We ran r2SCAN+rVV10 on zinc blende GaN co-doped with 12.5% Be and 12.5% Ge on the cation sites (zero stress, one Ga36Be6Ge6N48 special quasirandom structure (SQS)) (remark: not checked against measurements) and found that its total energy relative to the wurtzite structure is -15.4 meV per formula unit.
We ran PBEsol on beryllium and zirconium co-doped GaN, rocksalt phase, at 4.17% and 4.17% of the cation sites, respectively (zero stress, one Ga44Be2Zr2N48 special quasirandom structure (SQS)) (remark: the same calculation in r2SCAN+rVV10 missed its lab check) and found that its total energy relative to the wurtzite structure is 770.0 meV per formula unit.